* an O vacancy near the interface of SiO2 on Si0.5Ge0.5(001) strained to Si, 5.7 Å into the amorphous SiO2 from interface 1, total charge 0, reaction: Si-Si + H2 → Si-H + H-Si: HISS (remark: one path at one site in one model; the reactants have a lower arrangement; not checked against measurements) forward reaction barrier 1.79 eV, reaction energy -2.21 eV
* otherwise clean Si(001)-2×1, with its top layer of Ge, band of the bend of GeH bonded to Ge and two Si (2 modes per cell) at the reacting site after the step SiH2* → SiH* + H* (bridging neighbouring atoms of two dimers in one row (Ge and Ge)), 2.4 nm² cell: r2SCAN+rVV10 (remark: the product may have lower forms) minimum harmonic wavenumber among the band's modes 554 cm^-1, highest harmonic frequency in the band 575 cm^-1
* interstitial oxygen just below the aluminum-terminated (110) surface of Al₃Ti, the most weakly bound atom of an adsorbed layer of 5.7 O atoms/nm² (4 per cell), with the others left on the surface, most stable site 2.15 to 5 Å deep: r2SCAN+rVV10 on rescaled rev-vdW-DF2 geometries (remark: the same calculation in rev-vdW-DF2 missed its lab check on pure metals; reference state: metastable, as a structure with another adatom moved lies lower) energy difference ΔE with respect to O at the surface adsorption site 1.64 eV
* 4H-SiC, Si vacancy complexed with a substitutional B impurity at the Si site, in its lowest form at each charge: DFT-HSE06 (remark: the spin is unsure; not checked against measurements) shift of the defect formation energy on -1.5% hydrostatic volume change, q = -1, Fermi level pinned at the valence band maximum -72 meV, shift of the defect formation energy on +1.5% hydrostatic volume change, q = -1, Fermi level pinned at the valence band maximum 53 meV, strain-induced shift in formation energy under -2% in-plane biaxial strain on (001), q = -1, EF = E_VBM -323 meV, strain-induced shift in formation energy under +2% in-plane biaxial strain on (001), q = -1, EF = E_VBM -54 meV, formation energy at -1% strain under [100] uniaxial stress relative to the unstrained crystal, charge state -1, energetically most favourable orientation, Fermi level at the valence band maximum -133 meV, formation energy at +1% strain under [100] uniaxial stress relative to the unstrained crystal, charge state -1, energetically most favourable orientation, Fermi level at the valence band maximum -57 meV
* amorphous In-Ga-Zn oxide (In:Ga:Zn = 3:2:1), O atom (bonded to 2 In, 1 Ga and 1 Zn; to 1 In, 1 Ga and 1 Zn without the defect; 3.53 Å from the defect) at an O vacancy (charge 0; the missing O was bonded to 1 In, 1 Ga and 1 Zn; nearest metals Zn at 1.6 Å, Ga at 1.6 Å, In at 2.2 Å, Ga at 3.2 Å and Ga at 3.7 Å): LAK on r2SCAN geometries (remark: such values missed their lab check; a learned potential made the glass) ¹⁷O NMR quadrupolar coupling parameter C_Q -3.12 MHz
* Ga vacancy near the interface between Al₂O₃ and In₀.₅Ga₀.₅As(110), 5.0 Å into the In0.5Ga0.5As from interface 1, the upper (110) face of In0.5Ga0.5As against Al2O3, at a site bonded to 4 As: DFT-HSE06 (remark: one site in one model) spin-only total magnetic moment of the supercell, charge state -3 0.00 μ_B, minimum As–As distance across the vacancy (q = -3) 3.56 Å
* SrF2(111), reaction Sr* + 2 F* + CO(g) → Sr vacancy + SrF2(CO)(g) at a top Sr atom (originally bonded to 7 F), 1.29 nm² cell: HSE06-D3(BJ)//r2SCAN+rVV10 (remark: not checked against measurements) overall reaction energy, normalised to the number of atoms removed 6.36 eV
* zinc-blende ZnS (F-43m), Cl migration by the interstitial mechanism, path: the lowest for long-range travel, charge -1: DFT-PBEsol (remark: not checked against measurements) E_mig 0.30 eV, migration volume ΔVm = ∂Em/∂P -6.1 Å³, rate of change of the diffusion barrier with equibiaxial tensile strain in the (001) plane, lowest value over orientations 21 meV/%, strain derivative of the migration barrier for biaxial strain in the (001) plane (tensile positive), maximum over orientations 30 meV/%, smallest signed change in migration barrier per unit tensile strain over all orientations, uniaxial stress along [110] -59 meV/%, maximum strain derivative of the migration barrier over orientations, uniaxial stress along [110] (tensile strain positive) 90 meV/%
* Bi-decorated Mo(110)–bcc Ta(110) coincidence interface, one solute atom per 0.63 nm², matched at 9:8 surface cells, rotated by 19.5°, Ta strained by 1.1% and 1.1%: DFT-PBEsol (remark: the same calculation in r2SCAN missed its lab check; an idealized interface, with no sites tried inside the Ta; an atom of the conductor has entered the other material) change in Griffith work of interfacial separation per solute atom (Rice-Wang, negative if embrittling), solute on the molybdenum fracture surface -4.91 eV
* F-43m phase of AlP with Cd-for-Al substitution at 6.25% of the Al positions (doping level 1.5×10²¹ cm⁻³), periodic array of neutral dopants, at the undoped r2SCAN lattice, no spin-orbit coupling: LAK on r2SCAN geometries (remark: not checked against measurements) depth of the Fermi level below the VBM (pristine host, same hole density, compensating jellium) 0.205 eV
* HF₂⁻-induced rupture of the Si–O linkage of Si(OH)₃-OH in aqueous medium, 6 further explicit waters, etchant at 1 mol/L, an alternative to the lowest path found, associative path: LC-ωPBE-D3(BJ)/SMD//B3LYP-D4 (remark: this method missed its lab check) Gibbs free energy barrier at 25 °C (largest rise from the reactants or any preceding minimum) 60.5 kJ/mol
* thermal ALD of W on W(110) from WCl6, then HCHO, doses: 10 Pa for 2 s then 100 Pa for 10 s, with 5 s purges: a mean-field microkinetic model on RPBE//rev-vdW-DF2 (worse than guessing on published processes) (remark: this model missed its lab check; saturation is unsure, as dense layers rebuild the surface; no growth of W, with solid C favoured; that may be false, as this functional puts deposition too far uphill) net W GPC at 200 °C 0.00 atoms/nm², net W GPC at 300 °C 0.00 atoms/nm², net W GPC at 400 °C -0.012 atoms/nm²